Calculated properties

## Al5 Cr2 Hf1 (I4/mmm, no. 139)
DFT (r2SCAN) results
unscreened plasma energy of free electrons: 3.12 eV
least unscreened plasma energy over polarisations: 2.52 eV
lowest plasmon: 17.05 eV
sunlight absorbed by an opaque piece: 44 %
daylight through a 10 nm film: 19 %
width of hyperbolic range: 0.00 eV

## Ca2 Cu3 Si4 Zn1 (P-4m2, no. 115)
DFT (r2SCAN) results
unscreened plasma energy of free electrons: 5.16 eV
least unscreened plasma energy over polarisations: 4.05 eV
lowest plasmon: 15.20 eV
sunlight absorbed by an opaque piece: 43 %
daylight through a 10 nm film: 32 %
width of hyperbolic range: 0.00 eV

## NbRh2Pt (P4/mmm)
DFT (r2SCAN) results
unscreened plasma energy of free electrons: 4.85 eV
least unscreened plasma energy over polarisations: 4.71 eV
lowest plasmon: 9.46 eV
sunlight absorbed by an opaque piece: 37 %
daylight through a 10 nm film: 9 %
width of hyperbolic range: 0.00 eV

## Ir1 Nb1 (Pmma, no. 51)
DFT (r2SCAN) results
unscreened plasma energy of free electrons: 5.63 eV
least unscreened plasma energy over polarisations: 4.68 eV
lowest plasmon: 13.31 eV
sunlight absorbed by an opaque piece: 36 %
daylight through a 10 nm film: 17 %
width of hyperbolic range: 0.00 eV

## Cu1 In1 Pd1 Rh1 (F-43m, no. 216)
DFT (r2SCAN) results
unscreened plasma energy of free electrons: 5.19 eV
plasmonic quality −ε1/ε2 at 633 nm: 0.18
sunlight absorbed by an opaque piece: 41 %
daylight through a 10 nm film: 26 %
mean interband ε2 from 800 to 2500 nm: 26

## Y3NiPd2 (P21/m)
DFT (r2SCAN) results
unscreened plasma energy of free electrons: 3.32 eV
least unscreened plasma energy over polarisations: 2.76 eV
lowest plasmon: 11.53 eV
plasmonic quality −ε1/ε2 at 633 nm: 0.20
sunlight absorbed by an opaque piece: 42 %
daylight through a 10 nm film: 30 %

## ScHfAu6 (Pmm2)
DFT (r2SCAN) results
unscreened plasma energy of free electrons: 4.39 eV
least unscreened plasma energy over polarisations: 3.94 eV
lowest plasmon: 11.56 eV
sunlight absorbed by an opaque piece: 42 %
daylight through a 10 nm film: 30 %
width of hyperbolic range: 0.00 eV

## Ag1 Au1 Fe1 Pd1 (P4mm, no. 99)
DFT (r2SCAN) results
unscreened plasma energy of free electrons: 6.11 eV
least unscreened plasma energy over polarisations: 5.93 eV
plasmonic quality −ε1/ε2 at 633 nm: 0.44
sunlight absorbed by an opaque piece: 31 %
daylight through a 10 nm film: 25 %
width of hyperbolic range: 0.00 eV

## MnPd5Sb (P4/mmm)
DFT (r2SCAN) results
unscreened plasma energy of free electrons: 4.89 eV
least unscreened plasma energy over polarisations: 4.56 eV
lowest plasmon: 8.93 eV
plasmonic quality −ε1/ε2 at 633 nm: 0.27
sunlight absorbed by an opaque piece: 39 %
daylight through a 10 nm film: 20 %

## Mg3Zn3Ga (C2/m)
DFT (r2SCAN) results
unscreened plasma energy of free electrons: 6.04 eV
least unscreened plasma energy over polarisations: 4.69 eV
lowest plasmon: 12.22 eV
plasmonic quality −ε1/ε2 at 633 nm: 0.68
sunlight absorbed by an opaque piece: 22 %
daylight through a 10 nm film: 11 %

## MgCu8Ga3 (P3m1)
DFT (r2SCAN) results
unscreened plasma energy of free electrons: 5.01 eV
least unscreened plasma energy over polarisations: 4.00 eV
lowest plasmon: 13.78 eV
plasmonic quality −ε1/ε2 at 633 nm: 0.96
sunlight absorbed by an opaque piece: 26 %
daylight through a 10 nm film: 20 %

## Hf1 Pt6 Sb1 (P4/mmm, no. 123)
DFT (r2SCAN) results
unscreened plasma energy of free electrons: 2.76 eV
least unscreened plasma energy over polarisations: 1.97 eV
lowest plasmon: 13.28 eV
sunlight absorbed by an opaque piece: 45 %
daylight through a 10 nm film: 14 %
width of hyperbolic range: 0.00 eV

## Sc6Ni5Rh (Cmmm)
DFT (r2SCAN) results
unscreened plasma energy of free electrons: 5.82 eV
least unscreened plasma energy over polarisations: 5.75 eV
lowest plasmon: 13.19 eV
plasmonic quality −ε1/ε2 at 633 nm: 0.23
sunlight absorbed by an opaque piece: 40 %
daylight through a 10 nm film: 50 %

## Cu1 Ir2 (P-3m1, no. 164)
DFT (r2SCAN) results
unscreened plasma energy of free electrons: 7.50 eV
least unscreened plasma energy over polarisations: 7.12 eV
plasmonic quality −ε1/ε2 at 633 nm: 0.74
sunlight absorbed by an opaque piece: 24 %
daylight through a 10 nm film: 15 %
width of hyperbolic range: 0.00 eV

## ScRh6As4 (P-6m2)
DFT (r2SCAN) results
unscreened plasma energy of free electrons: 2.53 eV
least unscreened plasma energy over polarisations: 2.46 eV
lowest plasmon: 21.30 eV
sunlight absorbed by an opaque piece: 49 %
daylight through a 10 nm film: 21 %
width of hyperbolic range: 0.00 eV

## Ca3AuIn2 (P4/mmm)
DFT (r2SCAN) results
unscreened plasma energy of free electrons: 5.90 eV
least unscreened plasma energy over polarisations: 5.80 eV
lowest plasmon: 10.96 eV
plasmonic quality −ε1/ε2 at 633 nm: 1.2
sunlight absorbed by an opaque piece: 30 %
daylight through a 10 nm film: 46 %